DFT results

Within hybrid DFT (HSE06), an O atom (bonded to 2 Hf at 2.00 to 2.07 Å and 1 La at 2.46 Å; 0.2 Å into the amorphous HfO2 from the SiO2/HfO2 interface nearest the channel's lower face) in a stack of La-doped HfO2/SiO2 dielectric stack on the (001) surface of silicon (remark: one small model of the interface) is found to have an intrinsic-atomic-orbital (IAO) charge of O (ground state) of -0.74 e.